Calculated properties

compound; space group; system; functional; remark; result
IrGe (iridium germanide); Pnma; (100) slab, d_slab = 11.1 Å; DFT-LDA; doubtful; DOS within ~0.2 eV of EF 0.545 states/eV per atom
intermetallic Cr3MnGa2; P4mm; Ge replacing Ga (next to 6 Cr, 4 Ga and 4 Mn), 1 out of 8; r2SCAN meta-GGA; -; substitutional energy 0.30 eV
intermetallic YScCu; P4/nmm; (100) slab, d_slab = 11.1 Å; r2SCAN meta-GGA; -; surface formation energy 1.27 J m-2
Zn3Be3SiGe5As12; C2; -; r2SCAN meta-GGA; -; "orientationally averaged effective hole mass (harmonic average) 0.186 m₀; ΔH_mix relative to BeZnSi2As4 (C2) and BeZnGe2As4 (C2) 1.040 meV per atom"